When FeCo (R-3m) (initial space group R-3m) is calculated with DFT (PBE), the magnetic moment is 2.09 μ_B/atom. Measurements on FeCo (CsCl type (B2), Pm-3m) find a saturation moment per atom of 2.35 μB (atomically ordered).

We ran DFT (PBE) on VNbTiN3 (Imm2) (uniaxially strained by +3% along [100]) and found that its magnetic moment is 0.13 μ_B/atom.